At the HSE06 level, Al₂Pd₂MgCa [P-3m1] shows a computed bandgap of 0.0 eV.
At the MS0 level, Pt3Cd2 [P-3m1] shows a computed bandgap of 0.0 eV.